* HfZr3Se4S4 (C2): DFT-LDA ΔH_mix relative to HfZr3S8 (C222) and HfZr3Se8 (C222) 17.14 meV per atom